At the HSE06 level, the neutral C_{Si} defect (next to 1 C) in Si3CGe2 (C2221) (supercell of 24 atoms) shows a computed widest gap near the Fermi level of 0.852 eV and a computed gap between filled and empty levels of 0.852 eV. At the r²SCAN level, Ag substituting for Cd (site 3 of 8) in Cd4SSe3 (P3m1) (1 in 24) (remark: doubtful: the moment doesn't fit the electron count, so bands are partly filled on this k-mesh) shows a computed widest gap near the Fermi level of 0.845 eV and a computed gap between filled and empty levels of 0.000 eV.